First-principles data

crystal	symmetry	system	method	result
monoclinic ordered W0.25Mo0.75N	#12	+3% axial strain along [010] at fixed cross-section	PET-OMat-S (machine-learned potential)	total energy per atom referenced to zero strain 13.93 meV per atom; σ (uniaxial, tension positive) 14.20 GPa
monoclinic Hf3GeSi2N8	#6	-	RPBE	hole eff. mass (directional harmonic avg.) 1.585 m₀